First-principles data

| crystal | space group | method | remark | result |
|---|---|---|---|---|
| CaY2Cu2AgIn3 | Amm2 | r2SCAN | - | shear modulus of elasticity 36.6 GPa; tensile modulus 93.7 GPa; lateral contraction ratio ν 0.28; crystallographic density Dx 6.68 g/cc; bulk modulus 70.9 GPa; universal elastic anisotropy index 1.3 |
| LaMgMnGe2 | I-4m2 | r2SCAN | metallic, and in good metals electrons carry most of the heat | B/G 1.34; longitudinal elastic wave velocity (vl) 4.99 km s⁻¹; speed of sound (transverse waves) 3.05 km s⁻¹; vm 3.37 km s⁻¹; Debye temperature TD 364 K; κL,min 0.81 W/m-K |
| La3Pt7Si4 | C2/m | r2SCAN | - | 5d orbital population per La atom (occupied states) 2.3; occupied La 5d band center relative to the Fermi level -3.42 eV; 4f orbital population per La atom (occupied states) 0.2; occupied La 4f band center relative to the Fermi level -2.64 eV; 5d orbital population per Pt atom (occupied states) 8.9; occupied Pt 5d band center relative to the Fermi level -3.78 eV |
| Cs2MgSe2 | Ibam | r2SCAN with spin–orbit coupling | - | hole-band spin splitting 0.00 meV; valence-band spin-splitting coefficient α 0.00 eV Å; CB spin splitting 0.00 meV; coefficient α of the linear-in-k spin splitting in the conduction band 0.00 eV Å |